Computed values

1. tetragonal Sc₂ZnAl₂ (space group P4/mbm, no. 127), (100) surface, 13.1 Å thick film: HSE12s (remark: doubtful: it includes the strain energy of another functional's geometry) E_surf 1.59 J/m^2
2. orthorhombic Pt₂PdB (space group Cmcm, no. 63), (100) surface, 5.1 Å thick film: r2SCAN+SOC (remark: doubtful: it includes the strain energy of another functional's geometry) E_surf 1.71 J/m^2
3. CoCuSn4 (space group R-3m), (11-20) surface, 8.8 Å film: DFT (PBEsol) E_surf 0.75 J/m^2
4. tetragonal La₅In₃ (space group I4/mcm, no. 140), (101) surface, 8.3 Å thick film: PET-MAD-S 1.6 (machine-learned potential) E_surf 0.85 J/m^2
5. monoclinic GaNbO₄ (gallium niobate) (space group P2/c, no. 13), (001) surface, 4.9 Å thick film: TM (remark: doubtful: it includes the strain energy of another functional's geometry) E_surf 1.30 J/m^2
6. tetragonal HfMoN (space group P4/nmm, no. 129), (101) surface, 8.8 Å thick film: r2SCAN+rVV10+SOC E_surf 3.69 J/m^2
7. TmFe4Si2 (space group P42/mnm), (100) surface, 3.5 Å film: MACE-MPA-0 (machine-learned potential) E_surf 2.20 J/m^2
8. hexagonal ThNiAl (space group P6̄2m, no. 189), (101̄0) surface, 6.0 Å thick film: DFT (PBEsol) E_surf 1.71 J/m^2
9. trigonal AuNiBi₂ (space group P3̄m1, no. 164), (101̄0) surface, 3.8 Å thick film: DFT (r2SCAN) E_surf 0.41 J/m^2
10. Rh3Cu7 (space group C2/m), (100) surface, 12.9 Å film: SG4 (remark: doubtful: it includes the strain energy of another functional's geometry) E_surf 2.44 J/m^2
11. orthorhombic HfSbTe (space group Immm, no. 71), (100) surface, 5.8 Å thick film: AM05 (remark: doubtful: it includes the strain energy of another functional's geometry) E_surf 1.09 J/m^2
12. Pt2PdNi6 (space group P42/mnm), (100) surface, 15.3 Å film: PET-OMat-S (machine-learned potential) E_surf 2.26 J/m^2